Computed values

We ran r2SCAN meta-GGA on Si₇Ge₂Sn₅ [P1, No. 1] and found that its unit cell dimension a is 4.159 Å, its unit-cell parameter b is 4.161 Å and its unit-cell edge length c is 23.93 Å.
We ran r2SCAN meta-GGA on Be substituting for Al (next to 2 As and 2 Sb) in GaAl3As3Sb [Amm2] (1 in 12) and found that its unit cell dimension a is 4.028 Å, its unit-cell parameter b is 8.185 Å, its unit-cell edge length c is 11.65 Å, its average bond length at the dopant site (4 nearest neighbors) is 2.358 Å and its per-atom volume change ΔV/V_0 is -1.869 %.
When the point defect Re_Nb in Nb₃Te [Pm3̄n, No. 223] (1 in every 24 substituted) is calculated with r2SCAN meta-GGA, the unit cell dimension a is 5.258 Å, the average bond length at the dopant site (14 nearest neighbors) is 3.043 Å and the per-atom volume change ΔV/V_0 is -0.653 %.
We ran r2SCAN meta-GGA on the point defect Au_Pt in Pt₄Cu₃Al [C2/m, No. 12] (1 in every 16 substituted) and found that its unit cell dimension a is 5.632 Å, its unit-cell parameter b is 5.626 Å, its unit-cell edge length c is 7.447 Å, its average bond length at the dopant site (12 nearest neighbors) is 2.718 Å and its per-atom volume change ΔV/V_0 is 0.517 %.
We ran r2SCAN meta-GGA on the point defect Pb_Bi (7-fold site) in La₃HfBi₅ [P6₃/mcm, No. 193] (x_Pb = 10%) (remark: doubtful: the k-mesh, or the interpolation on it, may be too coarse) and found that its unit cell dimension a is 9.880 Å and its unit-cell edge length c is 6.514 Å.
We ran DFT (PBEsol) on a sheet of TiSSe and found that its unit cell dimension a is 3.411 Å, its mean nearest-neighbor separation is 2.440 Å, its distance between the outermost atomic planes is 2.967 Å and its average distance d_avg from Ti to the 6 nearest atoms is 2.468 Å.
When WPt₃Cu₂ [P4/mmm, No. 123] is calculated with r2SCAN meta-GGA, the unit cell dimension a is 2.784 Å, the unit-cell edge length c is 10.93 Å, the mass per unit volume is 17.57 g cm⁻³, the mean nearest-neighbor separation is 2.662 Å and the average distance d_avg from Cu to the 12 nearest atoms is 2.697 Å.
When the point defect P_Si (site 1 of 8) in GeSi₈C [R3m, No. 160] (1 in every 32 substituted) is calculated with r2SCAN meta-GGA, the unit cell dimension a is 3.743 Å, the unit-cell edge length c is 45.52 Å, the average bond length at the dopant site (4 nearest neighbors) is 2.323 Å and the per-atom volume change ΔV/V_0 is -0.097 %.
We ran HSE06 hybrid DFT on the point defect As_Al in delafossite AgAlO₂ [R3̄m, No. 166] (1 in every 16 substituted) and found that its unit cell dimension a is 2.910 Å, its unit-cell edge length c is 18.37 Å, its average bond length at the dopant site (6 nearest neighbors) is 2.095 Å and its per-atom volume change ΔV/V_0 is 1.723 %.
We ran DFT (PBEsol) on a (100)-cut slab of CaAuZn₃ (film thickness ~8 Å) and found that its unit cell dimension a is 4.089 Å, its unit-cell parameter b is 11.27 Å, its mean nearest-neighbor separation is 2.617 Å and its distance between the outermost atomic planes is 6.208 Å.
When CrMn₂Al [P4/mmm, No. 123] is calculated with DFT (PBEsol), the unit cell dimension a is 2.813 Å and the unit-cell edge length c is 5.731 Å.
We ran r2SCAN meta-GGA on the point defect Pt_Si (6-fold site) in BaSi₄O₉ [P6̄c2, No. 188] (1 in every 8 substituted) and found that its unit cell dimension a is 6.595 Å, its unit-cell edge length c is 9.594 Å, its average bond length at the dopant site (6 nearest neighbors) is 1.990 Å and its per-atom volume change ΔV/V_0 is 4.975 %.
We ran r2SCAN meta-GGA on the point defect Sr_Rh in WRh₃ [P6₃/mmc, No. 194] (1 in every 18 substituted) and found that its unit cell dimension a is 5.554 Å, its unit-cell edge length c is 4.407 Å, its average bond length at the dopant site (12 nearest neighbors) is 2.866 Å and its per-atom volume change ΔV/V_0 is 4.423 %.
We ran HSE06 hybrid DFT on Mg7ReP4N12 [P1] (middle pair) and found that its unit cell dimension a is 7.334 Å, its unit-cell parameter b is 7.334 Å, its unit-cell edge length c is 9.827 Å and its shortest Re–Re distance is 2.217 Å.
When the point defect Bi_Si in Sn₆SiO₈ [F4̄3m, No. 216] (1 in every 4 substituted) is calculated with r2SCAN meta-GGA (remark: doubtful: the cell's symmetry or starting geometry may have kept it from a lower structure), the unit cell dimension a is 10.52 Å, the average bond length at the dopant site (4 nearest neighbors) is 2.201 Å and the per-atom volume change ΔV/V_0 is 4.588 %.
When the point defect As_Sb (site 3 of 4) in In₅Al₂Sb₇ [Imm2, No. 44] (1 in every 14 substituted) is calculated with r2SCAN meta-GGA, the unit cell dimension a is 4.535 Å, the unit-cell parameter b is 31.71 Å, the unit-cell edge length c is 6.410 Å, the average bond length at the dopant site (4 nearest neighbors) is 2.670 Å and the per-atom volume change ΔV/V_0 is -1.467 %.
When CuCoGaO₄ [Imma, No. 74] is calculated with r2SCAN meta-GGA (remark: not the ground state), the unit cell dimension a is 5.824 Å, the unit-cell parameter b is 5.849 Å and the unit-cell edge length c is 8.352 Å.
We ran r2SCAN meta-GGA on Ga5AlP6 [P-4m2] and found that its unit cell dimension a is 3.859 Å and its unit-cell edge length c is 16.36 Å.
We ran r2SCAN meta-GGA on the point defect Mn_Mg (next to 4 Ir, 4 Mg and 3 Si) in Mg₃Ir₂ZnSi₂ [P3m1, No. 156] (1 in every 12 substituted) and found that its unit cell dimension a is 4.132 Å, its unit-cell edge length c is 8.637 Å, its average bond length at the dopant site (11 nearest neighbors) is 2.789 Å and its per-atom volume change ΔV/V_0 is -0.413 %.
We ran r2SCAN meta-GGA on Hf₆VAs₂ [P31m, No. 157] and found that its unit cell dimension a is 7.368 Å and its unit-cell edge length c is 3.677 Å.
We ran r2SCAN meta-GGA on the point defect As_Si in V₃C₂Si [P6₃/mmc, No. 194] (1 in every 8 substituted) and found that its unit cell dimension a is 2.940 Å, its unit-cell edge length c is 16.84 Å, its average bond length at the dopant site (6 nearest neighbors) is 2.562 Å and its per-atom volume change ΔV/V_0 is 0.557 %.
We ran r2SCAN meta-GGA on Sr2Pt3AgSn4 [P-4m2] and found that its unit cell dimension a is 4.684 Å and its unit-cell edge length c is 10.74 Å.
When the point defect Cd_Au in Pt₃Au [C2/m, No. 12] (1 in every 9 substituted) is calculated with DFT (PBEsol), the unit cell dimension a is 4.813 Å, the unit-cell parameter b is 2.780 Å, the unit-cell edge length c is 9.418 Å, the average bond length at the dopant site (12 nearest neighbors) is 2.817 Å and the per-atom volume change ΔV/V_0 is 0.180 %.
When the point defect Pt_Fe in ScFeCo₂Sb₂ [Pmn2₁, No. 31] (1 in every 4 substituted) is calculated with r2SCAN meta-GGA, the unit cell dimension a is 4.220 Å, the unit-cell parameter b is 8.339 Å, the unit-cell edge length c is 5.951 Å, the average bond length at the dopant site (10 nearest neighbors) is 2.800 Å and the per-atom volume change ΔV/V_0 is 1.093 %.